carbon at the Σ11 [1-10](332) symmetrical tilt grain boundary in body-centered cubic tungsten, 1.06 solute atoms per nm²; DFT (PBEsol) (remark: the same calculation in r2SCAN missed its lab check); segregation energy at the most favorable segregation site, referenced to the lowest-energy bulk W site (negative means segregation is favorable): -2.77 eV